Calculated properties

Calculations on TiRh2Sn (Fmmm) with PBEsol yield a volume per atom of 15.3 Å3/atom.
With HSE06, we obtain for CsScCdBr6 (P312) a single-crystal elastic constant C33 of 13.22 GPa, a single-crystal elastic constant C44 of 4.48 GPa, a ν (Hill average) of 0.327, a longitudinal sound speed in the polycrystalline material of 2.328 km s⁻¹, a polycrystalline transverse sound velocity of 1.181 km s⁻¹ and a Debye temperature from elastic constants of 115.6 K.
With r2SCAN, we obtain for 15R-silicon carbide (biaxial ε_∥ = +1.6%, (11-20) plane) an energy relative to the unstrained structure of 9.308 meV per atom and a half-trace of the in-plane stress tensor (compression negative) of 8.810 GPa.
With HSE06, we obtain for AlIn4P4Sb (P1) a theoretical density of 4.651 g/cm^3, a mean distance to the closest neighbouring atom of 2.495 Å, a lattice parameter along the a axis of 5.946 Å, a length of lattice vector b of 7.241 Å, a cell length c of 7.268 Å and an average distance d_avg from In to the 4 nearest atoms of 2.606 Å.
Calculations on Rb2AuBr (R-3m) (at the lattice parameters of Rb2AuCl) with GAM yield a frequency of the lowest Γ-point optical mode (negative values denote imaginary frequencies) of 52.46 1/cm, an average electronic part of the relative permittivity of 3.138, a n_∞ (orientational average) of 1.771 and a birefringence Δn (n_e − n_o) of -0.043.
With HSE06, we obtain for TiPSe (Immm) a calculated band gap of 0.00 eV.
Calculations on InMnP (P4/nmm) (on the lattice of MgMnP) with PBEsol+DMFT yield a calculated band gap of 0.00 eV.
With r2SCAN, we obtain for CaNiF6 (R-3) (+1.5% [1-100] uniaxial strain) an energy relative to the unstrained structure of 0.208 meV per atom and a σ_uniaxial (tensile > 0) of 0.324 GPa.
Calculations on TiMo3Si2C6 (P3m1) with HSE06 yield a calculated band gap of 0.00 eV.
Calculations on NiCu (P-6m2) (at the lattice parameters of PdCu) with PBEsol+SOC yield a DOS near E_F (about ±0.2 eV) of 1.315 states/eV per atom, a highest spin magnetic moment among all atomic sites of 0.293 Bohr magnetons and a max. abs. orbital moment on a single atom of 0.053 Bohr magnetons.
Calculations on Be4Mg3Se2Te5 (R3m) with r2SCAN yield a formation energy from the elements of -0.74 eV per atom.
With rev-vdW-DF2, we obtain for hafnium trisulfide (P2_1/m) (-4.5% [010] uniaxial strain) an energy relative to the unstrained structure of 21.40 meV per atom and a σ_uniaxial (tensile > 0) of -7.623 GPa.